Computed values

* ErNbN2 (space group Pnma): r2SCAN E_f -1.66 eV/atom
* Gd8Lu7YO24 (space group P-1): r2SCAN E_f -3.74 eV/atom
* MnSeO3 (space group Pnma): r2SCAN E_f -1.33 eV/atom; vs measured: MnSeO3 (amorphous): formation enthalpy = -165.9 kcal/mol (298 K, solution calorimetry)
* BiGa32Al15O72 (space group P3): r2SCAN E_f -2.41 eV/atom
* CaB2C2 (space group I4/mcm): r2SCAN+rVV10 E_f -0.44 eV/atom
* RhCu4 (space group R-3m): r2SCAN E_f 0.03 eV/atom
* Ba2MgAsP (space group Cmc21): r2SCAN E_f -1.23 eV/atom
* RuIrSb4C6O6F26 (space group P1): r2SCAN+rVV10 E_f -1.90 eV/atom
* Ca11Sn(O2)6F12 (space group P1): r2SCAN E_f -3.04 eV/atom
* Ca4YO(BO3)3 (space group Cm): HSE06 E_f -3.10 eV/atom
* Cu15Sn4 (space group I-43d): r2SCAN E_f 0.06 eV/atom
* CaLaFeWO6 (space group P21): r2SCAN+U E_f -2.76 eV/atom